First-principles data

compound  space group  system  method  remark  result
Ga5AlN3As3  P31m  (10-10) surface, 10.7 Å film  r²SCAN+SOC  -  valence band maximum below the vacuum level 4.6 eV
manganese tantalum fluoride (MnTa2F12)  P-1, triclinic  ultrathin sheet, number of layers: 2  r²SCAN+rVV10  -  energy of cleavage 0.3 J/m²
chalcopyrite ZnSnAs2  I-42d  Ta substituting for Zn, 1 in 8  r²SCAN+D3(BJ)  doubtful: the moment doesn't fit the electron count, so bands are partly filled on this k-mesh  net μ_spin per cell 1.667 μ_B; maximum spin magnetic moment on a single atom 0.750 μ_B
MgZn2S2Te  Imm2, orthorhombic  (100)-oriented surface, 10.0 Å slab  DFT (LDA)  -  valence band maximum below the vacuum level 5.4 eV
TlAu3O6  C2/m  -  GW (G0W0 from r²SCAN)  -  calculated electronic band gap 2.3 eV
Au-In-Sn compound Au3In2Sn  -  (010)-oriented film, thickness: approx. 8 Å, indexing: ordered cell, substitution: Sb for outermost In  DFT-HSE06  -  work function φ 4.5 eV
epsilon-TiO  -  point defect Na_Ti (6-fold site), 1 in every 18 substituted  r²SCAN+SOC  -  substitution energy 1.8 eV
Au-Ag-In compound Au6AgIn3  P21/m, monoclinic  neutral point defect V_In (next to 1 Ag and 8 Au), relative to the pure elements, supercell of 40 atoms  DFT-HSE06  doubtful: it includes the strain energy of another functional's geometry  energy of formation 1.2 eV
Sr-Ca-Pd compound SrCa2Pd2  P4/mbm, tetragonal  (100)-oriented surface, 7.9 Å slab  DFT-PBEsol  doubtful  N(E) within ~0.2 eV of E_F 0.401 states/eV per atom
Au3Ag  Cmmm  neutral Au vacancy (next to 4 Ag and 8 Au), 32-atom cell  r²SCAN+SOC  -  N(E) within ~0.4 eV of E_F 0.272 states/eV per atom
CaZrMn4Si4  P4/mmm  Hf substituting for Zr, 1 in 4  DFT-r2SCAN  -  length of lattice vector a 3.816 Å; c 10.51 Å; doped-site bond distance d_avg, averaged over the 16 nearest neighbours 3.060 Å; ΔV/V (per-atom volumes) -0.260 %
TiPt2SSe5  P3m1, trigonal  point defect I_S, 1 in every 4 substituted  MS1  doubtful: it includes the strain energy of another functional's geometry  substitution energy 0.8 eV
barium gallium germanide (BaGa2Ge2)  P-3m1, trigonal  point defect Cu_Ge, 8.33% Cu doping  DFT-r2SCAN  -  length of lattice vector a 4.319 Å; c 7.679 Å; doped-site bond distance d_avg, averaged over the 4 nearest neighbours 2.460 Å; ΔV/V (per-atom volumes) -0.068 %
niobium tungsten rhenium selenide (Nb2WReSe8)  Pmm2, orthorhombic  point defect Ta_Re, 1 in every 4 substituted  HSE06+D3(BJ)  -  substitution energy -3.7 eV
AsSBr  P21/m, monoclinic  -  r²SCAN+D3(BJ)  -  volume 26 Å³ per atom
Mg-Pt-Pd compound Mg2PtPd  Cmmm, orthorhombic  neutral point defect V_Pt, relative to the pure elements, supercell of 32 atoms  WC  doubtful: it includes the strain energy of another functional's geometry  energy of formation 2.1 eV